DFT results

r²SCAN predicts that the (101̄0) face of PdNi₂ (P3̄m1) (11.4 Å thick film) (remark: doubtful: it includes the strain energy of another functional's geometry) has a surface energy γ of 1.86 J m⁻². MACE-MPA-0 (machine-learned potential) predicts that the (010) face of Zn₂HfSnO₆ (P2₁/c) (5.4 Å thick film) has a surface energy γ of 0.97 J m⁻². MACE-MPA-0 (machine-learned potential) predicts that the (110) face of B2 nickel monoaluminide (12.3 Å thick film) has a surface energy γ of 1.57 J m⁻². GGA-PBE gives the (110) face of Cs₂MoTlF₆ (Fm3̄m) (10.1 Å thick film) a surface energy γ of 0.21 J m⁻². GGA-PBE gives the (010) face of Ba₃P₄ (Fdd2) (4.6 Å thick film) a surface energy γ of 0.45 J m⁻². As measured, Co (Fm-3m) has a mean surface energy of 2.282 J/m² (high temperature, near melting point). EAM (force field) gives the (111) face of cobalt metal (Co) (Fm3̄m) (6.1 Å thick film) a surface energy γ of 2.41 J m⁻². GGA-PBE gives the (100) surface of PdSe2 (Pa-3) (9.3 Å film) a surface energy γ of 0.20 J m⁻². WC predicts that the (100) face of HfSiS (P4/nmm) (3.5 Å thick film) (remark: doubtful: it includes the strain energy of another functional's geometry) has a surface energy γ of 1.28 J m⁻². rSCAN predicts that the (010) face of ordered Mo₀.₇₅W₀.₂₅Si₂ (Immm) (7.9 Å thick film) (remark: doubtful: it includes the strain energy of another functional's geometry) has a surface energy γ of 2.39 J m⁻². SevenNet-l3i5 (machine-learned potential) predicts that the (100) face of Pb₂SnTiO₆ (I4/m) (5.7 Å thick film) has a surface energy γ of 0.34 J m⁻². GGA-PBEsol predicts that the (101̄0) face of CoNi (R3̄m) (4.2 Å thick film) has a surface energy γ of 2.75 J m⁻². PET-OMAD-S (machine-learned potential) predicts that the (100) surface of NaBiS2 (Fdd2) (8.1 Å film) has a surface energy γ of 0.37 J m⁻². r²SCAN gives the (0001) face of TiGe (P6₃/mmc) (10.1 Å thick film) (remark: doubtful: it includes the strain energy of another functional's geometry) a surface energy γ of 1.28 J m⁻². PET-MAD-S 1.6 (machine-learned potential) predicts that the (110) surface of ScInN2 (P4/mmm) (9.1 Å film) has a surface energy γ of 1.12 J m⁻². GGA-PBEsol predicts that the (100) face of RuNiSi₄ (C2/m) (12.4 Å thick film) has a surface energy γ of 1.42 J m⁻². GGA-PBEsol predicts that the (010) surface of TaNbP2 (Pc) (14.1 Å film) has a surface energy γ of 2.63 J m⁻².